Computed values

| compound | symmetry | system | functional | remark | result |
|---|---|---|---|---|---|
| amorphous In-Ga-Zn-O (In:Ga:Zn = 4:1:1) | - | In atom (bonded to 6 O; 2.38 Å from the defect) at interstitial H (charge -1; as a hydroxyl; nearest metals In at 2.4 Å, In at 2.5 Å, In at 2.8 Å, In at 2.9 Å and In at 2.9 Å) | DFT-r2SCAN | such values missed their lab check, which had only other elements; a learned potential made the glass; it may ionize in a larger cell; metals trap two of the electrons, and in HSE06 such forms are almost never as stable as charge +1; includes a lasting rearrangement of the glass | quadrupole coupling C_Q of ¹¹⁵In 117 MHz; field-gradient asymmetry η 0.76 |
| the gas-phase reaction Ni(tmeda)Cl2 → Ni(CH3N(CH2)CH2CH2N(CH3)CH3)Cl + HCl | - | tmeda: tetramethylethylenediamine | ωB97M-V//PBE0-D3(BJ) | not checked against measurements; a ground state's spin is unsure | reaction enthalpy at 298 K 243.8 kJ/mol |
| gaseous TiH2 | - | name: titanium dihydride | CCSD(T)//ωB97X-D3(BJ) | not checked against measurements; a ground state's spin is unsure | adiabatic electron affinity 0.59 eV |
| Ge (germanium) | Fd-3m | under uniaxial tension along [100], all other stress components relaxed | DFT-r2SCAN | - | transverse strain (along [010], at 1% tensile strain) -0.3 %; transverse strain (along [010], at 2.5% tensile strain) -0.6 %; transverse strain (along [010], at 5% tensile strain) -1.2 %; transverse strain (along [010], at 7.5% tensile strain) -1.6 %; transverse strain (along [010], at 10% tensile strain) -1.9 %; transverse strain (along [010], at 12.5% tensile strain) -2.3 % |
| a-SiO2 with an OH site density of 4.1 sites/nm² | - | full inhibitor layer of p-toluidine (bound by toluidine + OH* → C7H8N* + H2O), 1.45 nm² supercell, coverage of 3.4 molecules/nm² | HSE06-D3(BJ)//r2SCAN+rVV10 | r2SCAN+rVV10 missed its lab check on layers' densities and losses; one patch of a glass that a learned potential made; the full layer is unfavourable at 200 °C and 100 Pa; the slab has a lower form; this layer may not form | mean reaction energy per molecule -0.01 eV; reaction energy of putting back the most weakly held molecule -0.08 eV |
| wurtzite gallium(III) nitride | P6_3mc | point defect Mn_Ga, charge state -1, 5 unpaired electrons, free-carrier scattering neglected, defect concentration 1 × 10²⁰ cm⁻³, T = 300 K, RTA | PBEsol (partly with r2SCAN force constants) + T-matrix and Boltzmann transport | the same calculation in r2SCAN missed its lab check on dopants that give free carriers; the defect's scattering is probably a little low; leaves out scattering by the defect's spin or reorientation | phonon frequency (below which 50% of the heat is carried) 2.5 THz; phonon mean free path (below which 50% of the heat is carried) 570 nm |
| bare W(110) | - | reaction Ru(tmm)(CO)3 → C7H5O3Ru* + H* (by C-H scission; Ru(tmm)(CO)3 = tricarbonyl(trimethylenemethane)ruthenium) at a full inhibitor layer of pyridine (bound by pyridine → C5H4N* + ½ H2; 4.7 per nm²), 1.48 nm² cell | rev-vdW-DF2//r2SCAN+rVV10 | not checked against measurements; the inhibitors move aside, over an unknown barrier; the top may be a constrained point on the way into the layer | transition-state energy (relative to the separated reactants) 2.40 eV; shift of the transition-state energy by the inhibitor (inhibited less uninhibited surface, each at its best site) 7.40 eV |
| monoclinic hafnia | P2_1/c | V_O-V_O associate, minimum-energy configuration at every charge state | DD-r2SCAN | the supercell may bias an open shell's anisotropy; not checked against measurements | lowest principal value of the elastic dipole (positive if it expands the crystal) (charge -1, Fermi level at the valence band top) -7.6 eV; middle principal value of the elastic dipole (positive if it expands the crystal) (charge -1, Fermi level at the valence band top) -5.1 eV; highest principal value of the elastic dipole (positive if it expands the crystal) (charge -1, Fermi level at the valence band top) 3.5 eV |
| hydroxylated α-Al2O3(0001), with 15.3 bridging OH per nm² | - | C atom (in CH4Al; bonded to 3 H and Al) of reacted AlMe (turned into CH4Al (with H from the slab, on O)), coverage 0.73 per nm² | PBEsol ΔSCF on r2SCAN+rVV10 geometries | not checked against measurements; other products may be lower | core-level C 1s binding-energy shift (relative to C bonded to 3 H and Al in gaseous AlMe) -1.68 eV |
| clean copper (111) surface | - | reaction Ru(EtCp)2 → C14H17Ru* + H* (by C-H scission; Ru(EtCp)2 = bis(ethylcyclopentadienyl)ruthenium) at a full inhibitor layer of pyrrole (bound by pyrrole → C4H4N* + ½ H2; 4.0 per nm²), less one molecule per cell,, 1.48 nm² supercell | r2SCAN+rVV10 | - | reacting C-H distance at the transition state 1.74 Å; reacting H-Cu distance at the transition state 1.58 Å; reacting C-Cu distance at the transition state 2.09 Å |
| m-ZrO2 (space group P21/c) with substitutional La at 12.5% and Ce at 6.25% of cation sites plus charge-compensating vacancies at 3.12% of O sites | - | stress-free, Zr26La4Ce2O62 SQS supercell, one configuration | r2SCAN+rVV10 | - | effective coordination number of La 6.7; mean bond length of La 2.401 Å; effective coordination number of Zr 6.4; mean bond length of Zr 2.141 Å; effective coordination number of Ce 6.6; mean bond length of Ce 2.275 Å |
| otherwise clean Si(001)-2×1 under −3.0% in-plane strain | - | reaction SiH2* → SiH* + H* (decomposition of an adsorbed fragment; the group's H moves to a surface Si atom that is bonded to its site) bridging neighbouring atoms of two dimers in one row (Si and Si), 2.22 nm² surface cell | HSE06-D3(BJ)//r2SCAN+rVV10 | r2SCAN+rVV10 missed its lab check on barriers; a spin crossing wasn't calculated; a state with two lone dangling bonds may have a lower, spin-polarized form; its electronic state is in doubt | reverse barrier 0.94 eV |